At the WC level, Ca6HfS8 (Fm-3m) (+3% uniaxial strain along [111], other dimensions held) shows a mean electron effective mass of 0.55 electron masses.
At the r²SCAN level, K2Ti4O9 (C2/m) (at p = 8 GPa) (remark: doubtful) shows a mean electron effective mass of 2.49 electron masses.
At the GGA-PBEsol level, Ba2ScNbO6 (Amm2) (-4.5% biaxial strain in the (010) plane, other dimensions held) (remark: doubtful) shows a mean electron effective mass of 0.65 electron masses.
According to r²SCAN, Cs2YScTe4 (P-3m1) has a mean electron effective mass of 0.66 electron masses.
At the r²SCAN+SOC level, Ca2AsI (P3m1) (+3.38% shear, axes [0001] and [1-100]) (remark: doubtful) shows a mean electron effective mass of 0.77 electron masses.
According to DFT-LDA, C11H15CuCl2N2O2 (P1) (at p = 2 GPa) (remark: doubtful) has a mean electron effective mass of 3.73 electron masses.
At the HSE level, CoRh3Sb4S4 (R3) (on the lattice of CoRh3As4S4) shows a mean electron effective mass of 1.60 electron masses.
According to r²SCAN, BaCa4Te3Se2 (Cm) (remark: doubtful) has a mean electron effective mass of 0.39 electron masses.
At the PBEsol+D3(BJ) level, zinc-blende MgSe shows a mean electron effective mass of 0.19 electron masses.
At the GGA-PBEsol level, KAsSeTe (R3m) shows a mean electron effective mass of 0.12 electron masses.
According to HSE, ScBiO4 (Cmmm) (at p = 6 GPa) has a mean electron effective mass of 0.29 electron masses.
At the GGA-PBEsol level, Ca2Lu2O5 (P4/mmm) shows a mean electron effective mass of 0.38 electron masses.
At the rMS-RPBEl level, CuAgAl2S3Te (Cm) shows a mean electron effective mass of 0.23 electron masses.
According to SCAN, Lu2CN2O2 (P63/mmc) (with the lattice vectors of In2CN2O2) has a mean electron effective mass of 0.65 electron masses.
At the r²SCAN level, Cu2B2SSe3 (P1) shows a mean electron effective mass of 0.43 electron masses.
According to EV93, Mg4S2I3Br (Cm) (remark: doubtful) has a mean electron effective mass of 0.46 electron masses.
At the AM05 level, ScInGaAlAs4 (Pm) (at p = 1 GPa) shows a mean electron effective mass of 0.10 electron masses.
At the r²SCAN+rVV10 level, C4H5BrClN3 (P-1) (+1.5% biaxial strain in the (001) plane) shows a mean electron effective mass of 3.41 electron masses.
According to r²SCAN, La3CuHfS7 (P63) (remark: doubtful: it relaxed to a cell whose proportions differ from the given one's by over 8%) has a mean electron effective mass of 0.83 electron masses.
At the rVV10 level, CHI3 (P63) (at p = 3 GPa) shows a mean electron effective mass of 0.56 electron masses.
At the r²SCAN level, Mg3CdZn3O7 (R3m) (-1.2% biaxial strain in the (0001) plane) shows a mean electron effective mass of 0.33 electron masses.
At the GGA-PBEsol level, CsAsCl6 (F-43m) (with the lattice vectors of CsVCl6) shows a mean electron effective mass of 0.62 electron masses.
At the r²SCAN+D4 level, C2H8ClN5O (P-1) (-1.5% uniaxial strain along [001]) (remark: doubtful) shows a mean electron effective mass of 4.52 electron masses.
According to GGA-PBEsol, Cd3MgS2Te2 (Pmm2) (+1.6% biaxial strain parallel to (100), zero out-of-plane strain) has a mean electron effective mass of 0.10 electron masses.